First-principles data

r2SCAN+rVV10 predicts that the band of the Mo-N stretch of N bonded to C and Mo (mixed with the C-N stretch of N bonded to C and Mo; rock of CH3 bonded to C; one mode per cell) at the reacting site after the step O-H* + Mo(NtBu)2(NMe2)2 → O-Mo(NtBu)2(NMe2)* + HNMe2 on α-cristobalite SiO2(101) surface with 4.9 single silanol groups per nm² (1.6 nm² surface cell) (remark: such values missed their lab check in r2SCAN+rVV10; the product may have lower forms) has a harmonic normal-mode frequency of 1118 cm-1.
HSE06 hybrid DFT predicts that an N atom (bonded to 1 Si at 1.68 Å and 3 Ga at 2.05 to 2.07 Å; bonded to the added Si; 1.4 Å into the GaN from the interface at the Ga face (0001) of GaN) at a Ga dangling bond (backed by three N) with Si in place of the Ga (charge +2; 1.3 Å into the GaN from the interface at the Ga face (0001) of GaN) in a stack of SiO2/GaN (polar faces) (remark: one small model of the interface) has a ground-state intrinsic atomic orbital charge q_IAO of N of -0.92 e.
rev-vdW-DF2 gives inward diffusion of C at the Al/Rh-terminated RhAl(110) surface (1.3 C atoms/nm², from its most stable site up to 2.15 Å deep to that 2.15 to 4.3 Å deep) (remark: not checked against measurements; not the effective barrier, as the route passes a lower minimum that would trap the atom) an energy of the saddle point relative to the starting site, without zero-point energy of 1.78 eV.
HSE06 (partly with r2SCAN force constants) + T-matrix and Boltzmann transport predicts that substitutional Mn on the In site (Mn_In) in GaInO4Zn (space group R3m, #160) (ordered structure, charge state +1, 3 unpaired electrons, phonon-carrier scattering neglected, directionally averaged) (remark: the same calculation in r2SCAN missed its lab check on dopants that give free carriers; the defect's scattering is probably a little low; leaves out scattering by the defect's spin or reorientation; the change in the bonds probably reaches beyond the atoms calculated; the real, disordered material conducts heat much less well) has a 300 K lattice thermal conductivity at a defect density of 1E17 cm-3 of 24.6 W/(m·K), a phonon heat conductivity for 1 × 10¹⁸ defects per cubic centimetre at 300 K of 24.6 W/(m·K), a lattice thermal conductivity (LTC) with 1 × 10^19 defects/cm^3 at T = 300 K of 24.3 W/(m·K), a lattice heat conductivity for 1 × 10²⁰ defects per cubic centimetre at 300 K of 22.0 W/(m·K) and a κph (T = 300 K, n_def = 1 × 10²¹ cm⁻³) of 14.8 W/(m·K).
transition-state theory on r2SCAN+rVV10 predicts that the ligand transfer F* + SiCl(CH3)3 → Cl* + SiF(CH3)3, which hands Cl to a top Al atom (originally bonded to 2 O and 2 F) on fluorinated α-Al2O3 (0001) surface with an F coverage of 10.2 nm⁻² (1.37 nm² supercell) (remark: this method missed its lab check on barriers; the products lie above the transition state; the starting site has a lower form) has a log10 of the reaction rate per free site (s⁻¹) from the gas at 1 Torr and 150 °C of 3.8, a log10 of the reaction rate per free site (s⁻¹) from the gas at 1 Torr and 250 °C of 3.2, a log10 of the reaction rate per free site (s⁻¹) from the gas at 1 Torr and 350 °C of 2.8, a log10 k (k in s⁻¹) at 150 °C, starting from the adsorbed state of 6.4, a log10 k (k in s⁻¹) at 250 °C, starting from the adsorbed state of 7.5 and a log10 k (k in s⁻¹) at 350 °C, starting from the adsorbed state of 8.3.
r2SCAN on HSE06 geometries gives the Zr-Sr pair (Zr_Hf–Sr_Hf) in monoclinic HfO2 (space group P2_1/c, #14) (charge -1, spin 1/2, about C1 symmetry, nucleus: Zr with 7 O at 1.94 to 2.29 Å, part of the defect, 3.84 Å from the atom with the most spin) (remark: the isotropic part is numerically unsure by about 3 MHz; the isotropic part lacks core polarization; in a test radical the isotropic part was over 25% off the all-electron value) an a_iso(⁹¹Zr) of 0.13 MHz.
r2SCAN meta-GGA predicts that S on O's site in monoclinic ZrO2 (space group P21/c) (charge +2, at a 3-fold site of O, C1 symmetry, atom: the defect's S, with 1 O and 3 Zr as neighbours) has a largest principal self-force constant with all other atoms frozen of 25.7 eV/Å², a middle eigenvalue of the on-site force-constant matrix with all other atoms held fixed of 14.5 eV/Å² and a lowest eigenvalue of the single-atom Hessian (all other atoms frozen) of 9.36 eV/Å².
DFT-LDA predicts that a bilayer of SnSSe (Se-Sn-S from the bottom) on SnSe2 in AbC AcB stacking (sites lettered from the bottom, anions in capitals, strained to a common lattice) (remark: not checked against measurements) has a vertical distance between the nearest atomic planes of adjacent layers of 2.754 Å, an out-of-plane potential difference (top minus bottom, in vacuum) of -268.2 mV, an in-plane rigid-layer mode frequency of 22.1 cm-1 and a rigid-layer breathing mode frequency of 32.4 cm-1.
r2SCAN+rVV10 gives a short-circuited Ir(110)/Hf0.5Zr0.5O2(100)/Ir(110) capacitor with a tetragonal (P42/nmc) film (8 cation planes thick, ordered alloy, clamped to the polar phase's lattice, pseudocubic indices, fourfold axis in the plane along the polar phase's long axis, fcc Ir strained to fit the film, abrupt single-domain model, at the wider of its two interfaces) (remark: not checked against measurements; the film reconstructed here) a 2D density of O(film)···Ir(electrode) close contacts of 7.6 per nm², a closest O(film)···Ir(electrode) contact of 2.00 Å, an average O(film)–Ir(electrode) contact distance of 2.03 Å, a 2D density of Zr(film)···Ir(electrode) close contacts of 7.6 per nm², a closest Zr(film)···Ir(electrode) contact of 2.75 Å and an average Zr(film)–Ir(electrode) contact distance of 3.13 Å.
r2SCAN with HSE06 band edges gives Pd on Al's site in Al8SbAs7 (space group F-43m) (an ordered alloy, on the 16e site with 3 As + 1 Sb neighbours at a mean 2.49 Å) (remark: less sure for a partly filled d or f shell; a charge may not be stable; a lower state may be missing) a trap level Et − Ev (2-/-) of 1.63 eV and a trap depth Ec − Et (2-/-) of 0.02 eV.
r2SCAN+rVV10 gives a C atom (bonded to 3 H and In) of intact adsorbed InMe3 on distorted cubic TaN(100) without adsorbates (surface coverage 0.65 nm⁻²) (remark: the thin slab distorts; the surface is metastable, as it has a lower form; at best metastable, as a reacted form is lower) a r(C-H) of 1.09 Å, a r(C-In) of 2.17 Å and a height z (z = 0 at the top heavy atom of the adsorbate-free surface) of 2.7 Å.
HSE06 on r2SCAN geometries gives an O atom (bonded to 2 Ga and 1 Zn at 1.85 to 1.96 Å) in amorphous Ga-Zn oxide (Ga:Zn = 1:1) (defect-free, quenched sample 4) (remark: such values missed their lab check; a learned potential made the glass) a nuclear quadrupole coupling constant C_Q of ¹⁷O of 6.01 MHz.
HSE06//r2SCAN+rVV10 gives the reaction NH2(surface) + 1/2 F2(g) → F(surface) + 1/2 N2(g) + H2(g) on GaN(10-10) with one NH2 on each top Ga and one H on each top N, after 6.1 NH2 per nm² are replaced by F (0.99 nm² supercell) (remark: not checked against measurements) an integral reaction energy at this coverage, averaged from zero coverage of -2.55 eV.
r2SCAN-D4//ωB97X-D3(BJ) gives gaseous Mo(vtms)(CO)4 (name: tetracarbonyl(vinyltrimethylsilane)molybdenum) (remark: not checked against measurements; a structure keeps a stray imaginary mode) a VIE of 7.71 eV, an adiabatic IP of 7.51 eV, a vertical electron affinity (VEA) of 0.77 eV and an electron affinity E(optimized neutral) − E(optimized anion) of 1.74 eV.
r2SCAN on HSE06 geometries gives substitutional Rh on the Hf site (Rh_Hf) in HfO4Zr (space group Pc, #7) (polar orthorhombic phase, Hf and Zr in alternate (001) planes, charge +1, spin 1, about C1 symmetry, nucleus: Hf with 7 O at 2.02 to 2.40 Å, 3.43 Å from the atom with the most spin) a net unpaired spin inside the atomic Voronoi polyhedron of 0.001 electrons.
DD-RSH-CAM predicts that interstitial F in Ge4SeS3 (space group P-1) (an ordered alloy) (remark: a lower state may be missing; this method missed its lab check) has a trap level Et − Ev (-/+) of 1.05 eV and a trap depth Ec − Et (-/+) of 0.52 eV.
rev-vdW-DF2 gives SiH2Cl adsorbed on Si-terminated TaSi2(10-12) precovered with 7.9 CH3O per nm² (1.53 nm² cell) (remark: the surface itself rearranges; the layer rearranges into a lower form than its reference; the layer has a lower arrangement that the search missed; the search may have missed a lower arrangement of the layer; may include a further rebuilding of the surface) a total net Bader charge summed over the adsorbate atoms of -0.56 e, a work function shift upon adsorption of 0.26 eV and a highest harmonic wavenumber of the adsorbate of 2246 cm-1.
r2SCAN on r2SCAN+rVV10 geometries gives the reaction Sn-O + NH3 → Sn-NH2 + H-O of one molecule with one Sn-O bond in amorphous SnO2 (at one 2.12 Å bond picked as typical, with the attacked Sn bonded to 6 O, and the leaving O to 4 Sn at angles of 95°, 100° and 117° to the bond) (remark: not checked against measurements; a learned potential made the glass; other bonds change too; the search is unsure in glasses with a metal) a pre-reactive complex energy relative to the separated reactants (free molecule and empty glass) of 2.08 eV.
RPBE ΔSCF on r2SCAN+rVV10 geometries gives a surface Al atom (bonded to 9 Al, and to Ti of the adsorbate; 0.1 Å above the adsorbate-free surface's top heavy atom; one of 2 alike) beside intact adsorbed Ti(NMe2)4 on bare Al(111) (coverage 0.91 per nm²) (remark: its lab check passed, but had no case like this; partly dissociated, with a bond stretched by over 18%) an Al 2p3/2 binding energy (referenced to the Fermi level, calibrated to one measured line) of 72.49 eV and an Al 2p3/2 BE shift from the substrate signal of -0.15 eV.
RPBE//r2SCAN+rVV10 gives the reaction SnH2* → Sn* + H2(g) (elimination from an adsorbed fragment; the group's H leaves with one of its own H atoms) bridging neighbouring atoms of two dimers in one row (Ge and Ge) on otherwise clean germanium (001)-(2×1) surface (2.56 nm² supercell) (remark: not checked against measurements; a state with two lone dangling bonds may have a lower, spin-polarized form; the surface rearranged as it relaxed) a reaction energy to the separated products of -0.14 eV, a ΔEr to the adsorbed product state, prior to desorption of -0.10 eV and an energy needed to release the adsorbed product into the gas phase of -0.05 eV.
RPBE//rev-vdW-DF2 gives surface decomposition of Al(CH2CHCH2)I2* to Al(CH2CHCH2)I* + I* on the Al termination of NiAl(100) a reaction barrier measured from the adsorbed reactant of 0.11 eV and a transition-state energy relative to the gas-phase reactant of -2.11 eV.
r2SCAN meta-GGA predicts that an O atom (bonded to 3 Ga; 2.82 Å from the defect) at an O vacancy (charge +2; the missing O was bonded to 1 In and 2 Ga; nearest metals In at 1.9 Å, Ga at 2.0 Å, Ga at 2.6 Å, Ga at 2.7 Å and In at 3.3 Å) in amorphous In-Ga-O with In:Ga = 1:5 (remark: not checked against measurements; a learned potential made the glass; includes a lasting rearrangement of the glass; without the cell's charged background, about 0.2 eV higher per unit of positive charge; with the core hole its sign may differ) has an initial-state contribution to the O 1s binding energy shift from the average over O atoms in the defect-free film of 0.10 eV and an initial-state ΔBE(O 1s) vs. the same atom without the defect of -0.32 eV.
HISS predicts that an O vacancy with added H and F near the interface of orthorhombic Hf0.5Zr0.5O2(100) on amorphous SiO2 (offset 0.7 Å from interface no. 1 toward the interior of the orthorhombic Hf0.5Zr0.5O2) (remark: one site in one model; a metastable level in HSE06; the same calculation in HSE06 missed its lab check) has a thermodynamic transition level (+2/+1) with respect to the valence band maximum of orthorhombic Hf0.5Zr0.5O2 of 6.00 eV and a thermodynamic transition level (-1/-2) with respect to the valence band maximum of orthorhombic Hf0.5Zr0.5O2 of 6.00 eV.
RPBE//r2SCAN+rVV10 gives the etch step (*N)2(*NH)Si(CH3) + HCl(g) → (*N)2(*NH)SiCl + CH4(g) (HCl replacing CH3) on β-Si3N4(0001) (NH2: 6.0 nm⁻², NH: 6.0 nm⁻²) (cell area 1.50 nm²) (remark: not checked against measurements) a ΔE_rxn with reactants and products at infinite separation of -1.26 eV, a relative energy of the adsorbed product state (separated reactants = 0) of -1.18 eV and an energy required to desorb the volatile reaction product of -0.08 eV.
PW6B95-D3(BJ)//ωB97X-D3(BJ) gives the reactant complex of the gas-phase abstraction Co(tmeda)Cl2 + OH → Co(CH3N(CH3)CH2CHN(CH3)CH3)Cl2 + H2O (triplet; tmeda: tetramethylethylenediamine) (remark: not checked against measurements; spin-contaminated) a relative enthalpy ΔH at 298 K (isolated reactants taken as zero) of -130.3 kJ mol⁻¹.
r2SCAN meta-GGA predicts that an O atom (neighbours Ga at 1.89 Å (which has 4 O), Ga at 1.93 Å (5 O), In at 2.23 Å (6 O), In at 2.51 Å (5 O); 3.37 Å from the defect) at an O vacancy holding one H (charge +1; as H on metal; the missing O was bonded to 1 In, 1 Ga and 2 Zn; nearest metals Zn at 1.9 Å, Zn at 2.0 Å, Ga at 2.1 Å, In at 2.4 Å and In at 3.3 Å) in amorphous indium gallium zinc oxide with an atomic ratio of In:Ga:Zn = 2:3:1 (remark: such values missed their lab check; a learned potential made the glass; the sign means little, as η is near 1) has a nuclear quadrupole coupling constant C_Q of ¹⁷O of -2.24 MHz and an asymmetry parameter of the nuclear quadrupole interaction of 0.90.
GGA-PBEsol predicts that polar orthorhombic (Pca21) Hf0.75Zr0.25O2 with Sc on 12.5% of the cation sites and compensating vacancies on 3.12% of the O sites (fully relaxed, one Hf21Zr7Sc4O62 special quasirandom structure (SQS), single-domain, x_1 along the long axis and x_3 along P, with P referenced to fluorite) (remark: not checked against measurements; functionals disagree widely) has a piezoelectric tensor component e33 of -0.61 C m⁻².
ωB97M(2) with measured sublimation enthalpies predicts that the reaction Cu(acac)2(g) + [Al(N(CH3)2)3]2(g) → Cu(s) + 2 Al(N(CH3)2)2(acac)(g) + 2 CH3NCH2(g) + H2(g) (acac: acetylacetonate) (remark: the same calculation in ωB97M-V missed its lab check) has a reaction enthalpy at 298 K of -0.04 eV.
RPBE//r2SCAN+rVV10 predicts that the removal of one surface atom as TaO2(g) on O-covered Ta(110) at a coverage of 9.8 O atoms/nm², starting from the clean surface (0.92 nm² supercell) (remark: not checked against measurements; an upper bound) has an energy of removal at the most favourable site found, using surface ligands where any are needed of 6.30 eV.
GGA-PBEsol predicts that the band of the bend of SH bonded to Hf and Zn (the highest in wavenumber of 4 such; one mode per cell) at the reacting site after the step S-H* + HfCl4 → S-HfCl3* + HCl on zinc-blende ZnS(110), with one H2S for each top Zn, a third of them split into SH and H (1.2 nm² cell) (remark: not checked against measurements; the product may have lower forms) has an IR band intensity per simulation cell (electric field along the surface normal) of 6.1 km/mol.
TASK on r2SCAN geometries gives InAs (F-43m) at a substitutional Al doping level of 2.8×10²⁰ cm⁻³ (In-site dopant fraction x = 1.56%) (periodically repeated neutral impurity, at the pure host's r2SCAN+rVV10 lattice constants, SOC not included) (remark: not checked against measurements) a number of delocalized host-band carriers per dopant atom of 0.00.
transition-state theory with Eckart tunneling on PBE0-D3(BJ)//ωB97X-D3(BJ) predicts that the abstraction reaction RhH(CO)4 + Br → Rh(CO)4 + HBr in the gas phase (remark: not checked against measurements; in ωB97M-V at 300 °C it's limited by collisions, so only an upper bound; overstated, as the saddle lies below the reactants) has a log10(k∞/cm³ molecule⁻¹ s⁻¹) at 100 °C of -9.5, a log10(k∞/cm³ molecule⁻¹ s⁻¹) at 200 °C of -9.5, a log10(k∞/cm³ molecule⁻¹ s⁻¹) at 300 °C of -9.5 and a log10(k∞/cm³ molecule⁻¹ s⁻¹) at 400 °C of -9.4.